orthorhombic Ag1 Bi1 Pt1 S3 in P2$_{1}$2$_{1}$2$_{1}$ was studied in HSE06, where its computed minimum direct energy gap equals 1.51 eV, its computed SOC-corrected band gap equals 1.18 eV and its computed smallest direct gap including spin–orbit coupling (SOC) equals 1.18 eV.
orthorhombic trifluoroiodomethane in Cmce was studied in r2SCAN+rVV10, where its conduction-band effective mass equals 7.30 m_e.
Within r2SCAN shifted to the HSE06 gap, monoclinic Ge2 Ni1 Pd1 Ti2 in Pm is found to have a refractive index n for 589 nm light polarised almost normal to the a–b plane of 5.35, a refractive index n at 4° from [100] (λ = 589 nm) of 5.78 and a n$_{b}$(589 nm) of 5.83.
tetragonal Al1 La2 Y1 in P4/mmm was studied in r²SCAN, where its ΔH$_{f}$ equals -0.20 eV/atom.
CuSbSe in P213 was studied in r²SCAN, where its interband imaginary permittivity ε″ at 3 eV equals 13 and its interband imaginary permittivity ε″ at 5 eV equals 6.6.
Cs2NaNiF6 in C2/m was studied in r2SCAN+U, where its electron effective mass m$_{e}$* along the a direction equals 8.0 m_e and its electron effective mass along the b axis equals 9.8 m_e.
orthorhombic Mn1 Pt6 Zn5 in Cmmm was studied in r²SCAN, where its bulk modulus equals 193 GPa.
Within HSE06, tetragonal Cd1 F2 I2 K2 in I4/mmm is found to have a computed minimum direct energy gap of 3.78 eV, a computed SOC-corrected band gap of 3.39 eV and a computed smallest direct gap including spin–orbit coupling (SOC) of 3.44 eV.
Within r²SCAN, orthorhombic Ca4 Ga1 Pd3 in Pmm2 is found to have an interband imaginary permittivity ε″ at 3 eV of 6.1 and an interband imaginary permittivity ε″ at 5 eV of 3.9.
orthorhombic Ga1 In3 in Pmmn was studied in r²SCAN, where its Bader partial charge averaged over In sites equals 0.10 e and its Bader partial charge averaged over Ga sites equals -0.31 e.
Within r2SCAN+rVV10, Y6Ge2As3Te in C2/m is found to have a Fermi-level density of states g(E$_{F}$) in the presence of SOC of 0.30 per eV per atom.
HfNi11P in C2/m was studied in r²SCAN, where its distance between the nearest nickel and phosphorus atoms equals 2.21 Å, its shortest Ni–Ni bond length equals 2.28 Å and its distance between the nearest hafnium and nickel atoms equals 2.82 Å.
Within r2SCAN shifted to the HSE06 gap, triclinic yttrium pyrogermanate in P$\bar{1}$ is found to have an optical absorption edge at 1 μm⁻¹ (direct transitions only) of 5.63 eV, a computed absorption onset energy minus bandgap of 0.23 eV, an optical absorption edge at 10 μm⁻¹ (direct transitions only) of 6.59 eV, a 589 nm absorption coefficient due to k-conserving transitions of 0.00 per μm and an ideal solar cell efficiency for a 0.5 μm thick absorber with direct absorption only of 0.0 %.
orthorhombic Ni5 Pt6 Ti1 in Cmmm was studied in r²SCAN, where its average Bader volume per Ti atom equals 8.4 Å3, its average Bader volume per Ni atom equals 10.3 Å3 and its average Bader volume per Pt atom equals 16.8 Å3.
Within r²SCAN, rhombohedral Ba1 F6 Hg1 in R$\bar{3}$m is found to have an absolute local spin moment on Hg including SOC of 0.55 Bohr magnetons and an absolute local spin moment on F including SOC of 0.21 Bohr magnetons.
tetragonal Au1 F6 H1 Rb2 in I4/mmm was studied in r²SCAN, where its distance to the convex hull equals 43 meV/atom, its atomization energy per atom equals 3.35 eV/atom, its density equals 5.00 g/cm³ and its formation energy with SOC equals -2.105 eV/atom.
Within r²SCAN, orthorhombic Ba1 La3 Mg4 in Pmmm is found to have a DOS(E$_{F}$) of 0.96 per eV per atom.
tetragonal Ca2 Pt1 Rh3 Si4 in P$\bar{4}$m2 was studied in r²SCAN, where its interband imaginary permittivity ε″ at 3 eV equals 8.4 and its interband imaginary permittivity ε″ at 5 eV equals 5.8.
Within r2SCAN+rVV10, monoclinic Cs1 I4 In1 Rb2 in P2/m is found to have a ΔH$_{f}$ of -1.39 eV/atom.
Within r²SCAN, tetragonal As2 Cr2 Sr1 in I4/mmm is found to have a bulk modulus of 58 GPa.
Within r²SCAN, NbRh3In2 in P4/mmm is found to have an electron occupation of the 4d subshell per niobium atom of 4.0, a mean energy of the filled niobium 4d states measured from the Fermi level of -2.66 eV, an electron occupation of the 4d subshell per rhodium atom of 8.4, a mean energy of the filled rhodium 4d states measured from the Fermi level of -2.67 eV, an electron occupation of the 5s subshell per indium atom of 1.0 and a mean energy of the filled indium 5s states measured from the Fermi level of -6.91 eV.
tetragonal Ba1 In2 Rh2 in P4/nmm was studied in r²SCAN, where its elastic shear modulus equals 20.6 GPa, its E equals 56.9 GPa, its negative ratio of transverse to axial strain equals 0.38, its density equals 8.05 g/cm³, its bulk modulus equals 80.4 GPa and its A^U equals 0.43.
Within r²SCAN, cubic H6 Li1 Mg1 Rh1 in P$\bar{4}$3m is found to have an electron occupation of the 4d subshell per rhodium atom of 8.4, a rhodium 4d band centre (filled states only, valence band top at zero) of -1.87 eV, an electron occupation of the 1s subshell per hydrogen atom of 1.3 and a hydrogen 1s band centre (filled states only, valence band top at zero) of -2.63 eV.
Within r²SCAN, orthorhombic Co2 Ga3 Y3 in Cmcm is found to have a largest sphere-integrated spin magnetic moment of 1.48 Bohr magnetons and a total energy of the lowest non-AM ordering minus that of the lowest AM ordering of -7.8 meV per magnetic atom.
orthorhombic Bi1 Nb5 in Cmmm was studied in r²SCAN (remark: metallic, and in good metals electrons carry most of the heat), where its K/G equals 4.52, its longitudinal acoustic velocity equals 4.67 km/s, its shear-wave speed c$_{s}$ equals 1.93 km/s, its average sound velocity equals 2.18 km/s, its θ$_{D}$ equals 243 K and its minimum lattice thermal conductivity equals 0.67 W/m·K.
Within r2SCAN+rVV10 shifted to the HSE06 gap, orthorhombic Hg1 Mg1 Se2 in Pmn2$_{1}$ is found to have a refractive index in the long-wavelength limit of 2.55, an electronic part of the relative permittivity (ε$_{el}$) of 6.51, an index of refraction at 589 nm of 2.83, a double refraction at long wavelengths of 0.060, a birefringence (λ = 589 nm) of 0.086 and an optical absorption edge at 1 μm⁻¹ (direct transitions only) of 1.45 eV.
Mg8Zn2Ga3 in Cmmm was studied in r²SCAN, where its electric field gradient V$_{zz}$ at Zn equals 2.59 ×10²¹ V/m², its Zn-site field-gradient asymmetry parameter equals 0.10, its magnitude of C$_{Q}$(Zn) equals 7.64 MHz and its highest-frequency Zn NQR line equals 2.29 MHz.
Within r²SCAN, orthorhombic Ga3 Pt1 Zr4 in Pmm2 is found to have a C44 of 65.1 GPa, a C55 of 61.7 GPa and a C66 of 120 GPa.
Within r2SCAN+rVV10, trigonal Ce1 Cs2 Sc1 Se4 in P$\bar{3}$m1 is found to have a distance to the convex hull of 31 meV/atom, an atomization energy per atom of 4.53 eV/atom and a density of 5.02 g/cm³.
Within r²SCAN, orthorhombic P2 Pt5 Sr1 in Immm is found to have a ΔH$_{f}$ of -0.70 eV/atom.
Within r²SCAN, ZrIr3B2 in P6/mmm is found to have a Bader partial charge averaged over Zr sites of 1.69 e, a Bader partial charge averaged over Ir sites of -0.63 e and a Bader partial charge averaged over B sites of 0.09 e.
hexagonal Ba3 Ga3 Sr1 in P6$_{3}$/mmc was studied in r²SCAN, where its interband imaginary permittivity ε″ at 3 eV equals 13 and its interband imaginary permittivity ε″ at 5 eV equals 3.7.